DFT results

[vdW-DF2] AlRu6Nb2Ti3 (space group No. 25), neutral V_Nb (site 1 of 2), 24-atom simulation cell, with respect to the elemental phases (remark: doubtful: it includes the strain energy of another functional's geometry): E_f = 0.77 eV